oxygen interstitial in a-InGaZnO₄, site forming a peroxide in charge state 0, one O bonded to Ga (1.91 Å) and In (2.63 Å), the other to two In (2.17 and 2.24 Å), Fermi level at the CBM, relative to ½O₂ by HISS (remark: a learned potential made the glass; not checked against measurements, and a related check on crystals missed; one site in one model) → defect formation energy, q = 0 0.84 eV
SiHSiH on the (101̄1) surface of ruthenium by RPBE//rev-vdW-DF2 (remark: the same calculation in rev-vdW-DF2 missed its lab check; an adsorbate has partly split) → reaction energy of formation from gaseous SiH₄ and gaseous H₂ -3.91 eV
fluorine interstitial in a-Ga₂O₃, mean over sites, Fermi level at the conduction band minimum, against ½F₂ by hybrid DFT (HSE06) (remark: a learned potential made the glass; not checked against measurements) → defect formation energy, q = -1 -3.66 eV
SiCl₃ on the Si-terminated PtSi(011) surface (axes b < a < c) by r2SCAN+rVV10//rev-vdW-DF2 (remark: the same calculation in rev-vdW-DF2 missed its lab check) → ΔEf (vs. HCl(g), SiH₄(g), H₂(g)) -3.76 eV
CH3N(CH3)CHCN(CH3)CH3 adsorbed on Co(0001) by optB88-vdW//rev-vdW-DF2 (remark: the same calculation in rev-vdW-DF2 missed its lab check) → ΔEf (vs. CH₄(g), NH₃(g), H₂(g)) 5.05 eV
CH₂CH on the (111) surface of platinum by r2SCAN+rVV10//rev-vdW-DF2 (remark: the same calculation in rev-vdW-DF2 missed its lab check) → reaction energy of formation from gaseous CH₄ and gaseous H₂ 1.38 eV
BO/δ-Ni₂Si(100) (Ni-terminated, axes b < a < c) by r2SCAN+rVV10//rev-vdW-DF2 (remark: the same calculation in rev-vdW-DF2 missed its lab check) → ΔEf (vs. BH₃(g), H₂O(g), H₂(g)) -2.21 eV
Cl interstitial in amorphous In-Ga-Zn-O (In:Ga:Zn = 2:1:2), site with chloride when q = -1, Cl–Zn and Cl–In bond lengths 2.33 and 2.78 Å respectively, n-type limit with EF at the CBM, vs. 1/2 Cl₂ by HSE06 (relaxed in HSE06) (remark: a learned potential made the glass; not checked against measurements; one site in one model) → defect formation energy, q = -1 -1.10 eV
Al(acetylacetonate)(CH₃)/RhAl(110) (Al/Rh-terminated), acac: acetylacetonate by rev-vdW-DF2 (remark: this method missed its lab check) → formation energy ΔEf with respect to solid aluminum and gaseous CH₄, H₂O and H₂ 2.18 eV
Sc(acac) adsorbed on Al/Sc-terminated Al3Sc(111), acac: acetylacetonate by r2SCAN+rVV10//rev-vdW-DF2 (remark: the same calculation in rev-vdW-DF2 missed its lab check) → formation energy ΔEf with respect to solid scandium and gaseous CH₄, H₂O and H₂ 2.47 eV
V_N near the Si₃N₄/Al₀.₂₅Ga₀.₇₅N interface on the polar faces of Al₀.₂₅Ga₀.₇₅N, interface 2, Al₀.₂₅Ga₀.₇₅N (0001̄) (N face)/amorphous Si₃N₄, d = 2.3 Å into the Si₃N₄, site bonded to 3 Si atoms, Fermi level at the VBM of Al₀.₂₅Ga₀.₇₅N, against N₂ molecules by hybrid DFT (HSE06) (remark: one site in one model; includes a wider rearrangement of the stack; not converged with the cell's size; not checked against measurements) → formation energy (q = +3) -6.69 eV
Si-precovered Mo(321) (16.2 Si per nm²) with adsorbed SiF₃, 1.11 nm² of surface per periodic cell by rev-vdW-DF2 (remark: this method missed its lab check on clean surfaces) → ΔEf (vs. HF(g), SiH₄(g), H₂(g)) -4.22 eV, coverage-induced change in adsorption energy from the clean surface (positive if weaker) 1.11 eV
CCHCH₂CC on the (111) surface of iridium by rev-vdW-DF2 (remark: this method missed its lab check) → reaction energy of formation from gaseous CH₄ and gaseous H₂ 5.09 eV
adsorbed SiCl₂OCH₃ on Si-terminated NbSi₂(101̄2) by RPBE//rev-vdW-DF2 (remark: the same calculation in rev-vdW-DF2 missed its lab check) → formation energy with respect to gaseous CH₄, H₂O, SiH₄, HCl and H₂ -1.21 eV
O interstitial in amorphous In-Ga-O (In:Ga = 3:1), EF = Ec, μ = ½E(O₂), O_a–O_b peroxo species when q = 0, r(O_a–In) = 2.09, 2.23 Å, r(O_b–In) = 2.20, 2.22 Å by HSE06 (relaxed in HSE06) (remark: a learned potential made the glass; not checked against measurements, and a related check on crystals missed; one site in one model) → defect formation energy, q = 0 0.97 eV, defect formation energy, q = -1 0.87 eV, defect formation energy, q = -2 -0.09 eV
NiCl on the (111) surface of nickel by optB88-vdW//rev-vdW-DF2 (remark: the same calculation in rev-vdW-DF2 missed its lab check) → E_f [reference phases: Ni(s), HCl(g), H₂(g)] -0.33 eV
SiHF on the (111) surface of rhodium by optB88-vdW//rev-vdW-DF2 (remark: the same calculation in rev-vdW-DF2 missed its lab check) → ΔEf (vs. HF(g), SiH₄(g), H₂(g)) -2.72 eV
atomic O adsorbed on Al-terminated RuAl(100) precovered with 16.7 O per nm², 1.07 nm² cell by r2SCAN+rVV10//rev-vdW-DF2 (remark: the same calculation in rev-vdW-DF2 missed its lab check on clean surfaces; the surface itself rearranges; the layer rearranges into a lower form than its reference; the layer has a lower arrangement that the search missed) → reaction energy of formation from gaseous H₂O and gaseous H₂ -3.23 eV, coverage-induced change in adsorption energy from the clean surface (positive if weaker) -2.28 eV
interstitial H in amorphous In-Zn oxide (In:Zn = 5:1), mean over sites, Fermi level at the conduction band minimum, against ½H2 by DD-PBE0 (remark: a learned potential made the glass; not checked against measurements) → defect formation energy, q = +1 -1.02 eV, formation energy in charge state -1 (hydride configurations only for charge -1) 1.24 eV
N on O's site in amorphous In-Ga-Zn oxide (In:Ga:Zn = 3:1:1), at an O site originally bonded to In at 2.10 Å, In at 2.18 Å, In at 2.23 Å, In at 2.40 Å, Fermi level at the conduction band minimum, against ½N2 and ½O2 by DFT (r2SCAN) (remark: a learned potential made the glass; not checked against measurements, and a related check on crystals missed; a single hole may be bound too weakly; one site in one model) → defect formation energy, q = 0 4.79 eV
Ti(CH3C(CH2)CH3)CpCl2 adsorbed on Al-terminated Al3Ti(110) by RPBE//rev-vdW-DF2 (remark: the same calculation in rev-vdW-DF2 missed its lab check; some starts fell apart, so it may be short-lived) → formation energy ΔEf with respect to solid titanium and gaseous CH₄, HCl and H₂ 7.99 eV
N-doped amorphous In-Zn-O (one N_O, In:Zn = 2:1), O site with initial bond lengths O–In 2.09, 2.22, 2.25 Å and O–Zn 2.47 Å, Fermi level at the CBM, chemical potentials from ½N₂ and ½O₂ by DD-PBE0 (remark: a learned potential made the glass; not checked against measurements, and a related check on crystals missed; one site in one model; includes a lasting rearrangement of the glass) → defect formation energy, q = -1 3.48 eV
Co(cyclo[CCHCHCHCH]) adsorbed on Co/Si-terminated CoSi(100) by r2SCAN+rVV10//rev-vdW-DF2 (remark: the same calculation in rev-vdW-DF2 missed its lab check; the slab's lower magnetic state isn't used) → E_f [reference phases: Co(s), CH₄(g), H₂(g)] 5.93 eV
N-doped amorphous Ga-Zn-O (one N_O, Ga:Zn = 2:1), site: O, original coordination: 2 Ga (1.84, 1.88 Å) + 1 Zn (1.96 Å), Fermi level: CBM, reference states: ½N₂ and ½O₂ by HISS (remark: a learned potential made the glass; not checked against measurements, and a related check on crystals missed; one site in one model) → defect formation energy, q = +1 6.92 eV, defect formation energy, q = -1 2.89 eV